According to PBE, MgBaNa$_2$N$_2$O$_8$ (space group P$\bar{3}$, No. 147) has a static ε$_r$ of 12.2.
At the PET-MAD-S 1.6+D3(BJ) (machine-learned potential) level, the cesium rubidium tin fluoride CsRbSnF$_6$ (space group P3m1, No. 156) shows an isotropic shear modulus μ (Hill approximation) of 15.21 GPa, an aggregate Young's modulus Y (VRH) of 38.88 GPa, an elastic stiffness c11 of 51.23 GPa, an elastic stiffness c12 of 22.20 GPa, an elastic stiffness c13 of 18.02 GPa and an elastic stiffness c33 of 44.93 GPa.
According to LDA, ScInZr2N4 (space group R3m) has a DOS near E$_F$ (about ±0.4 eV) of 0.176 states/eV per atom.
According to r2SCAN, BST50 (space group Pmm2, No. 25) has a cell parameter a of 3.943 Å, a cell parameter along the b axis of 5.616 Å and a length of lattice vector c of 5.629 Å.
Experimentally, Na2CO3 (C2/m) has a formation enthalpy of -1131 kJ/mol (298 K). At the r2SCAN level, Na2CO3 (space group P63/mmc) shows an E$_f$ of -1.88 eV/atom.
At the r2SCAN level, the point defect Bi$_\text{Ti}$ (site 1 of 2) in tungsten titanium oxide WTi$_3$O$_8$ (space group Cmmm, No. 65) (1-in-6 replacement) (remark: doubtful: it includes the strain energy of another functional's geometry) shows an energy of substitution of 6.09 eV.
At the r2SCAN level, a (100) slab of cadmium antimonide CdSb$_2$ (space group Pna2$_1$, No. 33) (d$_{slab}$ = 17.0 Å) shows an electron affinity χ of 3.52 eV.
At the PBE+D3 level, a 2D sheet of Cd$_2$SbPS$_6$ (space group Cm, No. 8) (1-layer) (remark: doubtful) shows an E$_{vac}$ − E$_{VBM}$ of 6.28 eV.
At the MS2 level, ordered AlP$_{0.2}$As$_{0.8}$(11$\bar{2}$0) surface (space group R3m, No. 160) (d$_{slab}$ = 8.0 Å) shows an electron affinity χ of 4.22 eV.
At the vdW-DF2 level, a (001) surface slab of titanium carbide (≈11 Å thick, Ti → V substitution at the outermost Ti sites) shows a DOS near E$_F$ (about ±0.2 eV) of 0.317 states/eV per atom.
According to r2SCAN, a (10-10) film of K2RhF6 (about 10 Å thick, with Na for the outermost K) (remark: doubtful: the run may have ended in a false, metastable or unconverged electronic or spin state) has a WF of 6.48 eV.
At the WC level, Y$_2$Si$_3$N$_4$O$_3$(100) surface (space group P$\bar{4}$2$_1$m, No. 113) (d$_{slab}$ = 3.8 Å) shows an E$_{vac}$ − E$_{VBM}$ of 4.94 eV.
At the PBE level, aluminum nitride(11$\bar{2}$0) surface (d$_{slab}$ = 4.7 Å) shows a ⟨d$_{NN}$⟩ of 1.833 Å, a geometric slab thickness excluding atomic radii of 3.126 Å and a minimum atomic pair distance r$_{min}$ of 1.802 Å.
According to r2SCAN, calcium carbide(001) surface (space group I4/mmm, No. 139) (d$_{slab}$ = 9.5 Å) has an E$_{vac}$ − E$_{VBM}$ of 6.31 eV.
According to PBE, Pt$_3$Se$_4$Te$_2$(010) surface (space group C2/m, No. 12) (d$_{slab}$ = 5.8 Å) has a DOS near E$_F$ (about ±0.2 eV) of 0.613 states/eV per atom.
According to HSE06@PBE, ordered Ge$_{0.25}$Si$_{0.75}$O$_2$ (space group P2/m, No. 10) has a calculated VBM–CBM gap of 5.50 eV.